DFT results

- Ge6HfV6 (P6/mmm), Mo-for-vanadium substitution (Mo(V)), 1 out of 18: rMS-RPBEl (remark: doubtful: it includes the strain energy of another functional's geometry) substitutional energy 0.6 eV
- scheelite-type O4SiZr, vanadium-for-Si substitution, 1 out of 4: r2SCAN+D3(BJ)-ATM substitutional energy 1.4 eV
- chalcopyrite ZnSnAs2 (I-42d), Ti substituting for Sn, 1 in 8: DFT-PBEsol substitutional energy -0.1 eV
- Hf4ZrC4N (R3m), Sn substituting for Zr, 1 in 4: DFT-PBEsol substitutional energy 5.7 eV
- Chevrel-phase Mo6Se8Sr, Ti-for-Mo substitution (TiMo), 1 out of 12: SevenNet-l3i5 (machine-learned potential) substitutional energy -1.5 eV
- Ag2BaF2SrTe2 (P4mm), S-for-F substitution (SF), 1 out of 8: DFT (LDA) (remark: doubtful: it includes the strain energy of another functional's geometry) substitutional energy 5.1 eV
- HfSe4Sn (P-3m1), Ga-for-Hf substitution (GaHf), 1 out of 4: MACE-MPA-0+D3(BJ) (machine-learned potential) substitutional energy 3.5 eV
- Si-III, substitutional Cd (CdSi), 1 out of 64: r2SCAN+rVV10+SOC (remark: doubtful: it includes the strain energy of another functional's geometry) substitutional energy 1.4 eV
- YMn6Ga2Sn4 (P6/mmm), Cd substituting for Sn (8-fold site), 1 in 12: DFT-r2SCAN (remark: doubtful: it includes the strain energy of another functional's geometry) substitutional energy 0.7 eV
- Mg2Pd3Sn3 (P63/mcm), Li-for-Mg substitution (LiMg), 1 out of 8: r2SCAN+SOC (remark: doubtful: it includes the strain energy of another functional's geometry) substitutional energy -0.2 eV
- Hf2S10VZr2 (C2/m), Ga-for-Zr substitution (Ga(Zr)), 1 out of 4: r2SCAN+rVV10 (remark: doubtful: it includes the strain energy of another functional's geometry) substitutional energy 4.3 eV
- wolframite-type InVO4 (P2/c), Y substituting for In, 1 in 4: MS-PBEl (remark: doubtful: it includes the strain energy of another functional's geometry) substitutional energy -5.6 eV
- CaNiN (P42/mmc), P substituting for N, 1 in 8: DFT (LDA) (remark: doubtful: it includes the strain energy of another functional's geometry) substitutional energy 2.4 eV
- Au2K3NaSb2 (Pm), Cd-for-Au substitution (CdAu), 1 out of 8: DFT-r2SCAN (remark: doubtful) substitutional energy 0.9 eV
- GaIn3O6 (R-3), Zn-for-Ga substitution (ZnGa) (site 2 of 2), 1 out of 4: MACE-MPA-0 (machine-learned potential) substitutional energy 1.9 eV
- L12 Fe3Ge, Cu-for-Ge substitution (CuGe), 1 out of 8: SOGGA (remark: doubtful: it includes the strain energy of another functional's geometry) substitutional energy 0.4 eV